DFT results

CaZnAs in C2/m, #12
functional: HSE
calculated band-gap energy: 0.78 eV

HfZrON₂ in I4mm, #107
functional: HSE
calculated band-gap energy: 2.84 eV

Cs3CeF6 in Fm-3m
functional: GW (G0W0@r²SCAN)
calculated band-gap energy: 2.67 eV

Rb₂Ag₂HfTe₄ in C222, #21
functional: HSE
calculated band-gap energy: 2.06 eV